compound; symmetry; method; GH [GPa]; aggregate Young's modulus Y (VRH) [GPa]; elastic constant C11 [GPa]; elastic constant C12 [GPa]; elastic constant C13 [GPa]; elastic constant C33 [GPa]
La2CoIn8; P4/mmm; SevenNet-l3i5 (machine-learned potential); 18.06; 48.96; 82.69; 45.81; 44.10; 74.95